DFT results

Within ωB97X-D3(BJ), the gas-phase insertion B(CH3)3 + SiHCl → CH3B(CH3)SiHClCH3 is found to have a B-C distance (reacting bond in the first reactant) of 1.58 Å, a B-C Mayer bond order (reacting bond in the first reactant) of 1.19 and a Hirshfeld charge on the B in the first reactant of 0.20 e.
Within ωB97X-D3(BJ), the gas-phase ligand exchange BH(CH3)2 + AlH3 → BH2CH3 + AlH2(CH3) is found to have a B-C distance (reacting bond in the first reactant) of 1.57 Å, a B-C Mayer bond order (reacting bond in the first reactant) of 1.17, a Hirshfeld charge on the B in the first reactant of 0.19 e, a Al-H distance (reacting bond in the second reactant) of 1.59 Å, a Al-H Mayer bond order (reacting bond in the second reactant) of 0.95 and a Hirshfeld charge on the Al in the second reactant of 0.49 e.